Simulation summary

1. Pt5Zn3 (space group Pbam): HSE03 volume 15 Å³ per atom
2. Hf$_3$TiC$_2$O$_2$ (space group P$\bar{3}$m1, no. 164): SevenNet-l3i5 (machine-learned potential) lowest optical phonon at the zone centre (negative if imaginary) 19.66 cm⁻¹